First-principles data

Neutral Sb on the Bi site (site 3 of 3) in Sc2Bi3SbTe9 (P1, triclinic) (30-atom cell, chemical potentials of the pure elements) was studied in SCAN+rVV10 (remark: doubtful: it includes the strain energy of another functional's geometry), where its formation energy equals 0.10 eV.